Calculated properties

Ni8Gd2SiGe (Immm) by HISS → calculated bandgap energy 0.0 eV
BaAg2Zn2 (I4/mmm), (100) surface, 4.7 Å film by TM → calculated bandgap energy 0.0 eV
Nb2TiGe2 (P4/mbm), neutral Nb vacancy, 30-atom cell, from the pure elements by r²SCAN+rVV10 (remark: doubtful: it includes the strain energy of another functional's geometry) → formation energy E_f 2.6 eV
Zn6Au3La2 (P31m), neutral antisite La on the Zn sublattice (8-fold site), 33-atom cell by HISS → D(E) averaged from about 0.4 eV below to about 0.4 eV above E_F 0.436 states/eV per atom
SrH2S2 (P-3m1) by BEEF-vdW → CBM effective mass 0.40 m_e
Al4In2AsPSb4 (Cm) by hybrid DFT (HSE06) → average volume per atom 28 A^3/atom
Li4Ba4BiSb3 (I4mm) by DFT (r2SCAN) → ΔE_f -1.1 eV/atom
Cu2Ba2O3 (100) (C2/m), 12.9 Å film by rVV10 (remark: doubtful: it includes the strain energy of another functional's geometry) → surface formation energy 0.7 J/m2